First-principles data

Crystal & Space group & Case & Method & Remark & Result \\
\hline
CdHgSbCl & P3m1 & at 0.5 GPa & optB86b-vdW & - & electronic DOS in a window of about ±0.2 eV centered on the Fermi energy 0.231 states/eV per atom \\
CoZrF6 & Fm-3m & on the lattice of CrZrF6 & RPBE & - & electronic DOS in a window of about ±0.2 eV centered on the Fermi energy 0.924 states/eV per atom; degree of spin polarisation around EF -100 %; largest on-site spin moment 2.728 μB \\
In₄P₃N & P-43m & +1.6% biaxial strain in the (001) plane & optB88-vdW & doubtful & electronic DOS in a window of about ±0.2 eV centered on the Fermi energy 0.037 states/eV per atom \\
B1 indium nitride & - & - & DFT (PBE) & - & electronic DOS in a window of about ±0.2 eV centered on the Fermi energy 0.017 states/eV per atom; E − EWZ 218.4 meV/atom \\
TaSi₃C₄ & Pm & - & DFT (PBEsol) & - & electronic DOS in a window of about ±0.2 eV centered on the Fermi energy 0.225 states/eV per atom \\
VFeC & P3m1 & +1.6% uniaxial strain along [0001], other dimensions held & DFT (r2SCAN) & - & electronic DOS in a window of about ±0.2 eV centered on the Fermi energy 0.704 states/eV per atom; average Fermi velocity 2.684 10⁵ m/s; degree of spin polarisation around EF 25.80 %; largest on-site spin moment 1.924 μB \\
Sr₂ZrNbO₆ & P4/mmm & at 4 GPa & DFT (r2SCAN) & - & electronic DOS in a window of about ±0.2 eV centered on the Fermi energy 0.220 states/eV per atom \\
TiVP₂ & Imm2 & +1.6% biaxial strain in the (010) plane & DFT (PBEsol) & doubtful: the smearing may have much effect on the result & electronic DOS in a window of about ±0.2 eV centered on the Fermi energy 0.962 states/eV per atom; average Fermi velocity 1.765 10⁵ m/s; largest on-site spin moment 0.000 μB \\
B2 NbRu & - & - & DFT (PBEsol) & - & electronic DOS in a window of about ±0.2 eV centered on the Fermi energy 1.550 states/eV per atom; average Fermi velocity 3.414 10⁵ m/s \\
CuBSi & P6₃/mmc & - & DFT (PBEsol) & - & electronic DOS in a window of about ±0.2 eV centered on the Fermi energy 0.163 states/eV per atom \\
FePdSi4 & R-3m & - & WC & - & electronic DOS in a window of about ±0.2 eV centered on the Fermi energy 0.337 states/eV per atom \\
PtNi₃GeSi₃ & Pm & - & DFT (PBEsol) & - & electronic DOS in a window of about ±0.2 eV centered on the Fermi energy 0.313 states/eV per atom \\